DFT results

## intermetallic In3Ga4Sn (Pmmn, #59), 119Sn Mössbauer parameters
r²SCAN results
Sn isomer shift δ (vs. CaSnO3 or SnO2): 2.88 mm/s
Sn quadrupole splitting: -0.32 mm/s
principal component of the electric field gradient at the tin site: 3.79 ×10²¹ V/m²
asymmetry parameter of the electric field gradient at Sn: 0.23

## copper cadmium bromide Cu2Cd3Br8 (C2/m, #12)
r2SCAN+rVV10 results
mean atomic volume: 26.7 Å³ per atom

## Mg2MoO4(SeO3) (P21)
r²SCAN results
average atomic basin volume of magnesium from Bader analysis: 5.0 Å^3
average atomic basin volume of molybdenum from Bader analysis: 10.7 Å^3
average atomic basin volume of selenium from Bader analysis: 15.1 Å^3
average atomic basin volume of oxygen from Bader analysis: 16.6 Å^3

## LaEu2PdPt2Pb3 (Amm2, #38)
r²SCAN results
Eu 4f electron count per atom (filled states): 6.8
mean energy of the filled europium 4f states measured from the Fermi level: -0.32 eV
Pd 4d electron count per atom (filled states): 9.3
mean energy of the filled palladium 4d states measured from the Fermi level: -3.18 eV
Pt 5d electron count per atom (filled states): 9.0
mean energy of the filled platinum 5d states measured from the Fermi level: -3.06 eV